{"compound": "GaAl2Sb3", "space_group": "No. 156", "system": "at a pressure of 3 GPa", "method": "GGA-PBEsol", "atomic volume [Å³/atom]": 27.7}
{"compound": "InGaAl2N4", "space_group": "P-42m", "method": "PET-OMat-S+D3(BJ) (machine-learned potential)", "atomic volume [Å³/atom]": 11.9}
{"compound": "Zn4SnSiO8", "space_group": "I-4", "method": "rigid-ion Morse (force field)", "remark": "without LO-TO splitting", "highest optical phonon frequency at Γ [cm-1]": 846}
{"compound": "InLiSe", "space_group": "P4/mmm", "method": "GGA-PBEsol", "calculated band gap [eV]": 0.00}
{"compound": "Ga2NSb", "space_group": "P-4m2", "method": "HSE", "calculated band gap [eV]": 0.00}
{"compound": "Cd5ZnO6", "space_group": "No. 164", "method": "r2SCAN+D4", "remark": "doubtful: it includes the strain energy of another functional's geometry", "formation enthalpy [eV atom⁻¹]": -1.33}
{"compound": "L10 NiCu", "space_group": "No. 123", "system": "+1% [110] uniaxial strain", "method": "optB88-vdW", "remark": "doubtful", "density of states within about 0.2 eV of the Fermi energy [states/eV per atom]": 1.190}
{"compound": "BiSb3Se2Te4", "space_group": "No. 44", "system": "at a pressure of 1.5 GPa", "method": "GGA-PBEsol", "density of states within about 0.2 eV of the Fermi energy [states/eV per atom]": 0.589}